Ba3Sr4V2O11 in I4/mmm, no. 139 | r2SCAN+U+rVV10 | total magnetic moment per atom: 0.00 μB per atom